Computed values

When a surface Ir atom (bonded to 9 Ir, and to Cl and Mo of the adsorbate; 0.1 Å above the adsorbate-free surface's top heavy atom) beside reacted MoOCl4 (split into Cl3MoO (on Ir) and Cl (on Ir)) on bare Ir(111) (coverage 0.98 per nm²) is calculated with r2SCAN on r2SCAN+rVV10 geometries (remark: other products may be lower), the ground-state Bader charge of Ir is 0.03 e and the net Bader charge of the core-ionized iridium atom, core-hole charge included is -0.12 e.
We ran r2SCAN+rVV10//rev-vdW-DF2 on the reaction SiH3F* → SiH2F* + H* on Si-terminated Mo5Si3(110) (remark: not checked against measurements) and found that its Δ$_r$E for separately adsorbed species is -0.70 eV.
We ran transition-state theory on rev-vdW-DF2//r2SCAN+rVV10 on the reaction [C5H7O2]* + Mo(C6H6)2 → [C5H7O2]Mo(C6H6)* + C6H6 at a full inhibitor layer of acetylacetone (enol) (bound by Hacac + OH* → C5H7O2* + H2O; 3.6 per nm²), less one molecule per cell, on amorphous Al2O3 with 7.2 OH per nm² (1.11 nm² cell, gas at 10 Pa) (remark: not checked against measurements; a lower path may exist; a structure isn't fully relaxed; an unconfirmed saddle; one patch of a glass that a learned potential made; the slab has a lower form; with estimated vibrations) and found that its log10(r$_{net}$ / s⁻¹) per site at 150 °C, competing reactions neglected is -21.6, its log10(r$_{net}$ / s⁻¹) per site at 250 °C, competing reactions neglected is -17.3 and its log10(r$_{net}$ / s⁻¹) per site at 350 °C, competing reactions neglected is -14.4.
When an Ag atom dissolved interstitially in amorphous Na$_2$Si$_2$O$_5$ (average of the lowest-energy sites of the cells) is calculated with r2SCAN meta-GGA (remark: not checked against measurements; a learned potential made the glass; inside a band), the charge-state transition level (2+/+) referenced to the VBM is -0.28 eV.
When RuCl2(CO)3* → RuCl2(CO)2* + CO* on Al-terminated RuAl(100) is calculated with RPBE//rev-vdW-DF2 (remark: this method puts whole depositions too far uphill), the Δ$_r$E for separately adsorbed species is 0.10 eV.
When the oxidation of the Ge–H bond in Ge(OH)$_3$-H by peracetic acid in aqueous solution (1 M etchant, +3 explicit H2O, multi-step oxidation) is calculated with ωB97M-V/SMD//B3LYP-D4 (remark: this method missed its lab check; B3LYP-D4 and ωB97M-V disagree, so the saddle may be misplaced; probably too high, as this functional overestimates saddles with a long O-O bond; ωB97M-V's barriers for Ge and SiGe are far above those from measured etch rates), the Gibbs free energy of activation ΔG‡ at 25 °C for the greatest climb from the reactants or any previously reached minimum is 135.3 kJ/mol, the decadic logarithm of the Eyring–Polanyi rate per bond in s⁻¹ at 25 °C with etchant at 1 mol dm⁻³ is -10.9 and the log_10 of the per-bond second-order Eyring rate constant (M⁻¹ s⁻¹) at 25 °C in the dilute limit is -10.9.
When Al(CH$_2$CHCH$_2$)(C$_2$H$_5$)$_2$ on the Al/Ni-terminated (110) surface of NiAl is calculated with rev-vdW-DF2 (remark: this method missed its lab check on binding energies), the ΔG of adsorption at 200 °C and a pressure of 10 Pa, harmonic adsorbate model is -0.07 eV, the ΔG of adsorption at 300 °C and a pressure of 10 Pa, harmonic adsorbate model is 0.22 eV and the ΔG of adsorption at 400 °C and a pressure of 10 Pa, harmonic adsorbate model is 0.51 eV.
We ran DD-RSH-CAM on Au on the Si site in Si$_2$ON$_2$ [Cmc2$_1$] and found that its d$_{min}$(Au–O), q = +3 is 1.84 angstrom, its Δr(Au) from the lattice site, q = +3 is 1.15 angstrom, its d$_{min}$(Au–O), q = +1 is 1.89 angstrom, its Δr(Au) from the lattice site, q = +1 is 0.58 angstrom, its d$_{min}$(Au–O), q = 0 is 1.92 angstrom and its Δr(Au) from the lattice site, q = 0 is 0.46 angstrom.
We ran optB88-vdW on rev-vdW-DF2 geometries on an ordered monolayer of the alcohol C8H18O (R-OH → RO* + ½ H2, R = octyl) on adsorbate-free Cu(111) surface (surface density 5.21 molecules per nm², 2 in each cell) (remark: not checked against measurements; noisy by about 0.05 eV) and found that its bare-substrate work function is 5.08 eV.
When gaseous SiH3(NEt2) (name: (diethylamino)silane) is calculated with ωB97X-D3(BJ), the zero point energy (ZPE) is 4.508 eV.
When gaseous SrCp2 (name: bis(cyclopentadienyl)strontium) is calculated with ωB97M-V without VV10//ωB97X-D3(BJ), the permanent electric dipole moment is 0.19 D.
When polar orthorhombic (Pca21) Hf0.5Zr0.5O2 with Y on 6.25% of the cation sites and compensating vacancies on 1.56% of the O sites (clamped to the polar phase's (111) plane at 0% biaxial strain, in its own lowest orientation, one quasi-random Hf15Zr15Y2O63 cell) is calculated with r2SCAN+rVV10, the volume per cation is 33.88 Å^3 and the σ$_∥$ (mean in-plane stress, tensile positive) is 0.2 GPa.
We ran DD-r2SCAN on Ga on Si's site in β-Si3N4 [P63/m] (net spin 1 μB at charge 0 and 0 μB at charge -1) (remark: from an extrapolated curve; such values missed their lab check) and found that its reorganization energy in charge state 0, from the optimized geometry of charge state -1 is 0.84 eV and its Huang–Rhys factor on the q = 0 potential energy surface, starting from the q = -1 structure is 13.
When the reaction SiH2* → SiH* + H* on Si-terminated MnP-type RhSi(011) (axes b < a < c) is calculated with rev-vdW-DF2 (remark: this method missed its lab check; the saddle has no imaginary mode on a rigid slab), the energy barrier for the surface reaction from the adsorbed initial state is 0.46 eV.
We ran r2SCAN meta-GGA on an O atom (bonded to 1 In, 1 Ga and 1 Zn; 2.63 Å from the defect) at interstitial H (charge -1; as H on metal; nearest metals Zn at 1.7 Å, Ga at 1.7 Å, Zn at 2.9 Å, Zn at 3.0 Å and In at 3.3 Å) in a-InGaZnO (In:Ga:Zn = 1:1:2) (remark: not checked against measurements; a learned potential made the glass; usually not the lowest form at this charge; includes a lasting rearrangement of the glass; without the cell's charged background, about 0.2 eV higher per unit of positive charge; with the core hole its sign may differ) and found that its initial-state chemical shift of the O 1s binding energy from its mean in the defect-free film is -0.75 eV and its initial-state contribution to the O 1s binding energy shift, referenced to the same atom with no defect present is -0.49 eV.
We ran ωB97M-V//PBE0-D3(BJ) on the gas-phase reaction SnF(OH)3 → Sn(OH)3 + F and found that its bond dissociation enthalpy (BDE) at 298 K is 469.1 kJ/mol, its Gibbs free energy change of the reaction at 298 K and 1 bar is 430 kJ/mol, its Gibbs free energy change of the reaction at 500 K and 1 bar is 403 kJ/mol and its Gibbs free energy change of the reaction at 700 K and 1 bar is 377 kJ/mol.
When the aqueous conversion of [Ti(C2O4)2(OH)2]²⁻ (distorted octahedral, singlet, ligand bound by 4 carboxyl O) to [TiO(C2O4)2(H2O)2]²⁻ (pentagonal bipyramidal, singlet, ligand bound by 4 carboxyl O) (balanced by liquid water; ligand, in any protonation state: oxalate) is calculated with r2SCAN-D4/SMD//B3LYP-D4 with no outer waters (remark: not checked against measurements), the standard-state Gibbs free energy change (25 °C) is 37.6 kJ/mol.
When the reaction Si-CH3 + CH3OH → Si-OCH3 + CH4 of one molecule with one Si-CH3 bond in amorphous organosilicate dielectric (SiCOH) averaging 0.67 methyl groups per silicon atom (simulated as Si$_{27}$C$_{18}$O$_{45}$H$_{54}$) (at the saddle point for cleavage of one 1.83 Å bond selected for a low-lying TS, attacked Si coordinated to 3 O and 1 C, departing C to 3 H and 1 Si at 111°, 111° and 111° relative to that bond) is calculated with r2SCAN+rVV10 (remark: the glass is a bond-switching model), the Bader charge on Si at the site of attack is 3.20 e, the leaving C Bader charge is -0.61 e, the net Bader charge on the reacting molecule's O is -1.31 e and the Bader charge on the transferred H atom is 0.54 e.
When the aqueous Ga(OH)$_2$(H$_2$O)-AsH$_2$ + OH⁻ reaction (Ga–As cleavage, GaAs cluster model) (no further explicit waters, etchant at 1 mol/L, hydrolysis) is calculated with LC-ωPBE-D3(BJ)/SMD//B3LYP-D4 (remark: this method missed its lab check; the change with temperature is unreliable; the metal has fewer neighbors than in many solids, so may react far more easily than its film; the metal may hold too few waters; with so few waters the separated reactants lie too high, so the etchant seems too reactive; ωB97M-V's barriers on metals are below measured ones), the decadic logarithm of the Eyring–Polanyi rate per bond in s⁻¹ at 80 °C with etchant at 1 mol dm⁻³ is -1.0.
When a complex of an O vacancy and an O vacancy in indium gallium zinc oxide (InGaZnO$_4$) [P2/m] (cation-ordered supercell, global-minimum configuration found per charge state) is calculated with HSE06 hybrid DFT (remark: a charge isn't stable at this strain; not checked against measurements), the ΔE^f (q = 0, hydrostatic, ΔV/V$_0$ = +1.5%) is 157 meV, the E$_{form}$(ε$_{biax}$ = +2%) − E$_{form}$(ε$_{biax}$ = 0), (001) plane, q = 0 is 349 meV and the ΔE$_f$ (q = 0) at +1% strain under uniaxial stress along [100] is 80 meV.
We ran ωB97X-D3(BJ) on gaseous SnCl3(NiPr2)⁻ (doublet, anion of: trichloro(diisopropylamido)tin) and found that its zero point energy (ZPE) is 5.395 eV.
We ran PBE0-D3(BJ) on the gas-phase reaction Ti(NEt2)(OMe)3 → Ti(NHEt)(OMe)3 + C2H4 (remark: not checked against measurements) and found that its reaction enthalpy at 298 K is 94.4 kJ/mol and its entropy of reaction, ΔS$_{rxn}$ (T = 298 K, P = 1 bar) is 171 J/(mol K).
When the product adduct in the gas-phase ligand-exchange reaction of InCl$_3$ with AlH$_3$ to give InHCl$_2$ and AlH$_2$Cl (S = 0) is calculated with ωB97X-D3(BJ), the In-Cl bond length (bond that breaks during the reaction) is 4.14 angstrom, the Mayer bond order of the In–Cl bond broken in the reaction is 0.00, the Al-H bond length (bond that breaks during the reaction) is 4.06 angstrom, the Mayer bond order of the Al–H bond broken in the reaction is 0.00, the indium–hydrogen distance for the bond that the reaction forms is 1.69 angstrom and the Mayer bond index of the In-H bond that the reaction creates is 0.96.
When Mo on Ga's site in wurtzite GaN [P63mc] (charge +1, 2 unpaired electrons, no free-carrier scattering, 1e20 defects/cm³, 300 K, relaxation-time approximation) is calculated with r2SCAN + T-matrix and Boltzmann transport (remark: this method missed its lab check on dopants that give free carriers; the defect's scattering is probably a little low; leaves out scattering by the defect's spin or reorientation), the ν at 50% cumulative κ$_L$ is 2.4 THz and the phonon MFP at 50% thermal conductivity accumulation is 590 nm.